* RbNa₃Lu₄Hf₂O₁₂ (space group C2/m): r2SCAN magnetic moment per atom 0.0 μ_B/atom
* ZrOSe (space group P2₁3), (221) surface plane: r2SCAN+rVV10 surface energy 1.0 J m⁻²
* Li₂AgSc₃S₆ (space group P31m): r2SCAN magnetic moment per atom 0.0 μ_B/atom
* Sr₂NCl (space group R3̄m): r2SCAN magnetic moment per atom 0.0 μ_B/atom
* LaMnSbO6 (space group P312), neutral O vacancy, O-rich: r2SCAN+U formation energy E_f 3.6 eV
* MnSb₂SiO₆ (space group P1̄): r2SCAN+U bulk elastic modulus 32 GPa
* LuBiS₃ (space group C2/m): r2SCAN+rVV10 cell volume per atom 25 Å^3/atom
* Al₆HfTcSi₁₆O₄₂(O₂)₃ (space group P1): r2SCAN+rVV10 (remark: the magnetic order is undecided) max. atomic moment 1.56 Bohr magnetons, saturation magnetization 0.04 T, energetic preference for ferromagnetism over the lowest-lying alternative ordering 0.0 meV per magnetic atom
* LaSiO₂N (space group C2/c), (101̄) surface plane: G0W0@r2SCAN, with the vacuum from r2SCAN G0W0 ionization potential 7.17 eV, EA (G0W0) 0.63 eV
* Ni₃Pd₂Ga₁₀ (space group R3̄m), (011̄2) surface plane, spin-paired calculation: r2SCAN work function 4.3 eV
* K₂TiTe₃ (space group C2/m): HSE06 computed Eg 1.4 eV
* HfMo₆S₁₄I₄Br₂Cl₆ (space group C2/m): r2SCAN+D4 cell volume per atom 27 Å^3/atom
* K₆In₂NHS₅ (space group P1): HSE06 computed minimum direct band gap 3.34 eV, computed band gap including spin-orbit coupling 3.31 eV
* In₂Te (space group Immm): PBEsol computed Eg 0.0 eV
* SmTa3O9 (space group Pmc21): r2SCAN formation energy -3.3 eV atom⁻¹
* CsCu₅AuP₂ (space group P4/mmm): r2SCAN cell volume per atom 19 Å^3/atom